{"formula": "Lu4O4H3F", "sg": "Pm, no. 6", "xc": "SevenNet-l3i5 (machine-learned potential)", "shear modulus (Hill average) [GPa]": 53.67, "Young's modulus (Hill average) [GPa]": 141.2, "highest zone-centre vibration of the computed cell [cm⁻¹]": 1220, "energy of mixing from LuOH and LuOF in the R-3m structure [meV/atom]": 12.08, "Poisson's ratio (Hill average)": 0.315, "longitudinal speed of sound in a polycrystal [km/s]": 4.684}
{"formula": "NiAgSn8", "sg": "C222", "xc": "DFT-HSE06", "volume [Å³ per atom]": 24}
{"formula": "rocksalt CaTe", "xc": "DFT-PBEsol", "Poisson's ratio (Hill average)": 0.240, "longitudinal speed of sound in a polycrystal [km/s]": 4.092, "transverse speed of sound in a polycrystal [km/s]": 2.394, "elastic Debye temperature [K]": 251.2}
{"formula": "In3Al2P4As", "sg": "R3m, no. 160", "xc": "DFT-PBEsol", "volume [Å³ per atom]": 24}
{"formula": "Bi4As2Se3S", "sg": "Cm, no. 8", "xc": "DFT-r2SCAN", "lattice constant a [Å]": 11.18, "lattice constant b [Å]": 4.142, "lattice constant c [Å]": 13.24, "density [g/cm³]": 7.371, "mean distance to the nearest neighbour [Å]": 2.632, "β of the conventional cell [°]": 112.7}
{"formula": "Ge3ScGaTe6", "sg": "R3m", "xc": "DFT (LDA)", "density of states within about 0.4 eV of the Fermi level [states/eV per atom]": 0.348}
{"formula": "intermetallic MgCdPt2In2", "sg": "P-4m2, no. 115", "xc": "PET-OMAD-S (machine-learned potential)", "volume [Å³ per atom]": 21}
{"formula": "K2MgZrS4", "sg": "P2/m", "xc": "DFT-PBEsol", "calculated smallest direct gap [eV]": 1.126}
{"formula": "GeSi3", "sg": "Pmmn", "case": "+1.5% biaxial strain in the (001) plane", "xc": "DFT-r2SCAN", "energy relative to the unstrained cell [meV/atom]": 4.781, "mean in-plane stress, positive in tension [GPa]": 2.517}
{"formula": "MgGeN2", "sg": "I-42d, no. 122", "xc": "DFT-PBEsol", "mean electron mass [electron masses]": 0.23}
{"formula": "Ba2NF", "sg": "R-3m", "case": "at 8 GPa", "xc": "DFT-r2SCAN", "remark": "doubtful", "mean electronic relative permittivity": 5.139, "long-wavelength refractive index (mean over directions)": 2.267}
{"formula": "zirconium niobium nitride (ZrNb2N3)", "sg": "R32, no. 155", "xc": "DFT-r2SCAN", "resistivity from phonons at 300 K (in the basal plane) [μΩ cm]": 78.48, "resistivity from phonons at 300 K (along c) [μΩ cm]": 24.34, "electron-phonon coupling constant λ": 0.463, "electrons' mean free path at 300 K [nm]": 4.324}
{"formula": "rock-salt TiC", "sg": "Fm-3m", "xc": "DFT-HSE06", "density of states within about 0.4 eV of the Fermi level [states/eV per atom]": 0.096}
{"formula": "V4LiCuC2", "sg": "P-6m2", "xc": "DFT-PBEsol", "bulk modulus [GPa]": 117}
{"formula": "AlBN2", "sg": "P3m1, no. 156", "case": "at p = 4 GPa", "xc": "HSE06+BSE", "refractive index at 589 nm with excitons": 2.262}
{"formula": "yttrium gallium antimonide (Y2GaSb4)", "sg": "P-4m2, no. 115", "xc": "optPBE-vdW", "energy of formation [eV per atom]": -0.6}